| compound | case | theory | remark | quadrupole coupling C_Q of ²H [MHz] | field-gradient asymmetry η |
|---|---|---|---|---|---|
| amorphous InGaZnO4 (a-InGaZnO4) | H atom (of a hydroxyl; nearest O at 0.972 and 1.90 Å; its O has Ga at 2.00 Å (which has 5 O), Zn at 2.04 Å (5 O), In at 2.31 Å (5 O)) at interstitial H (charge -1; as a hydroxyl; nearest metals Ga at 2.3 Å, Ga at 2.4 Å, Zn at 2.4 Å, In at 2.6 Å and Zn at 2.7 Å) | HSE06 on r²SCAN geometries | such values missed their lab check, which had only other elements; a learned potential made the glass; it may ionize in a larger cell; metals trap two of the electrons, and in HSE06 such forms are almost never as stable as charge +1; includes a lasting rearrangement of the glass | 0.262 | 0.02 |